ScPtNiGa [P-6m2]
functional: PET-OMat-S (machine-learned potential)
C44: 40.23 GPa
Voigt-Reuss-Hill Poisson ratio ν_VRH: 0.340
polycrystalline longitudinal sound velocity: 4.440 km/s
speed of sound (shear waves, polycrystal): 2.184 km/s
Debye temperature derived from elastic moduli: 289.0 K

Cu2AuIn [P4/mmm]
functional: PET-OMat-S (machine-learned potential)
C44: 48.56 GPa
Voigt-Reuss-Hill Poisson ratio ν_VRH: 0.375
polycrystalline longitudinal sound velocity: 3.579 km/s
speed of sound (shear waves, polycrystal): 1.598 km/s
Debye temperature derived from elastic moduli: 214.0 K